Computed values

Formula & Space group & System & Theory & Remark & Result \\
\hline
Mg7InSn2 & I4/mmm & Bi substituting for Sn, 10% Bi & r²SCAN+SOC & - & density of states within about 0.4 eV of the Fermi level 0.244 states/eV per atom \\
HfPd6Al & P4/mmm & Sc substituting for Hf, 1 in 4 & r²SCAN & - & density of states within about 0.4 eV of the Fermi level 0.489 states/eV per atom \\
hexagonal C2Cr4PZn & #187 & point defect In_Zn, 1 in 4 & PBEsol & - & density of states within about 0.4 eV of the Fermi level 0.905 states/eV per atom; net spin moment of the cell 0.003 μB; largest spin moment on one atom 0.289 μB \\
tetragonal Mg2PdSc2 & #139 & neutral point defect Pd_Sc, 25-atom cell & rMS-RPBEl & doubtful: the average over energy may be far from the value at the Fermi level itself, and can even change the other way & density of states within about 0.4 eV of the Fermi level 0.630 states/eV per atom \\
monoclinic LaRhSi2 & #11 & neutral point defect V_Si (6-fold site), 32-atom cell & HSEsol & - & density of states within about 0.4 eV of the Fermi level 0.331 states/eV per atom \\
PtCu3 & Pm-3m & Na substituting for Pt, 25% Na & HSE06 & - & density of states within about 0.4 eV of the Fermi level 0.229 states/eV per atom \\
tetragonal GeHf2 & #140 & point defect Li_Ge, 1 in 8 & HSE06 & - & density of states within about 0.4 eV of the Fermi level 0.426 states/eV per atom \\
trigonal MoS8TiW2 & #156 & neutral point defect W_Ti, 48-atom cell & r²SCAN+D3(BJ)+SOC & - & density of states within about 0.4 eV of the Fermi level 0.168 states/eV per atom \\
tetragonal Ba3Ga2 & #127 & neutral point defect Kr_i, 30-atom cell & r²SCAN & - & density of states within about 0.4 eV of the Fermi level 1.018 states/eV per atom \\
trigonal Te6Zr5 & #164 & point defect Pb_Zr (site 4 of 4), 1 in 15 & r²SCAN & - & density of states within about 0.4 eV of the Fermi level 0.574 states/eV per atom \\
hexagonal ordered TaAs0.4P0.6 & #187 & point defect Sb_P (site 2 of 2), 1 in 9 & HSE06 & - & density of states within about 0.4 eV of the Fermi level 0.121 states/eV per atom \\
cubic N8ScZr6 & #225 & - & r²SCAN & doubtful & density of states within about 0.4 eV of the Fermi level 0.167 states/eV per atom \\
AgF12P2 & - & sheet & r²SCAN & doubtful: the average over energy may be far from the value at the Fermi level itself, and can even change the other way & density of states within about 0.4 eV of the Fermi level 0.192 states/eV per atom \\
tetragonal Al4Nb2Y & #139 & - & r²SCAN & doubtful: the average over energy may be far from the value at the Fermi level itself, and can even change the other way & density of states within about 0.4 eV of the Fermi level 0.549 states/eV per atom \\
B2 PdAl & Pm-3m & Si substituting for Pd, 1 in 16 & optPBE-vdW & - & density of states within about 0.4 eV of the Fermi level 0.308 states/eV per atom \\
cubic Fe4NbRh & #216 & - & r²SCAN & - & density of states within about 0.4 eV of the Fermi level 0.850 states/eV per atom; spin polarisation near the Fermi level -49.32 %; largest spin moment on one atom 2.645 μB \\
ScPt5P & P4/mmm & neutral Pt vacancy (12-fold site), 28-atom cell & r²SCAN+SOC & - & density of states within about 0.4 eV of the Fermi level 0.246 states/eV per atom \\
monoclinic Cu2HgS2SnTe2 & #5 & neutral point defect Cu_i, 32-atom cell & PBEsol & - & density of states within about 0.4 eV of the Fermi level 0.186 states/eV per atom \\
CaZnSi & P63/mmc & - & LDA & - & density of states within about 0.4 eV of the Fermi level 0.227 states/eV per atom \\
tetragonal BiPd6Zn & #123 & neutral point defect V_Bi, 32-atom cell & HSE06 & - & density of states within about 0.4 eV of the Fermi level 0.606 states/eV per atom \\
cubic InMnRh2 & #225 & point defect Pb_In, 1 in 8 & r²SCAN & not the ground state & density of states within about 0.4 eV of the Fermi level 0.437 states/eV per atom; spin polarisation near the Fermi level 32.82 %; largest spin moment on one atom 4.085 μB \\
tetragonal CuNiZr4 & #124 & - & MS0 & - & density of states within about 0.4 eV of the Fermi level 1.165 states/eV per atom \\
monoclinic Cu3Sr & #12 & neutral point defect N_i, 36-atom cell & PBEsol & - & density of states within about 0.4 eV of the Fermi level 0.428 states/eV per atom \\
tetragonal CoSiTi & #129 & neutral point defect V_Co, 24-atom cell & HSE06 & - & density of states within about 0.4 eV of the Fermi level 0.443 states/eV per atom \\
orthorhombic As3Au5Ba2 & #21 & point defect Zn_Au (site 4 of 4), 1 in 15 & HSE06 & - & density of states within about 0.4 eV of the Fermi level 0.284 states/eV per atom \\
W2IrCo & P4/mmm & - & optB86b-vdW & - & density of states within about 0.4 eV of the Fermi level 0.605 states/eV per atom \\
hexagonal LaNiSb & #194 & - & r²SCAN & - & density of states within about 0.4 eV of the Fermi level 0.511 states/eV per atom \\
orthorhombic CrN3U2 & #71 & - & optB88-vdW & - & density of states within about 0.4 eV of the Fermi level 1.253 states/eV per atom; spin polarisation near the Fermi level 30.44 %; largest spin moment on one atom 1.119 μB \\
monoclinic Al3Au7La2 & #10 & point defect Pb_Al (next to 2 Al and 6 Au), 1 in 6 & OFR2 & - & density of states within about 0.4 eV of the Fermi level 0.436 states/eV per atom \\
rhombohedral Ni6Pd & #166 & - & vdW-DF2 & - & density of states within about 0.4 eV of the Fermi level 1.519 states/eV per atom; spin polarisation near the Fermi level -57.56 %; largest spin moment on one atom 0.646 μB \\
monoclinic Ir2PdY3 & #12 & point defect Ni_Pd, 1 in 4 & optB88-vdW & - & density of states within about 0.4 eV of the Fermi level 0.473 states/eV per atom \\
trigonal Al3N2Y9 & #164 & - & HISS & - & density of states within about 0.4 eV of the Fermi level 0.629 states/eV per atom \\